Simulation summary

Task: estimate the r²SCAN+rVV10 result for antimony-doped Hf$_{0.5}$Zr$_{0.5}$O$_{2}$ in the polar Pca2_1 phase, Sb on 6.25% of cation sites with compensating V_O on 1.56% of O sites (unstressed, one Hf$_{15}$Zr$_{15}$Sb$_{2}$O$_{63}$ SQS, uniform polarization inversion, SA-type oxygen displacement across the cation planes, Pbcm structure on the path).
Answer: mean anion travel with respect to the cation sublattice 0.710 Å and path-averaged dynamical charge of the anion -2.09 e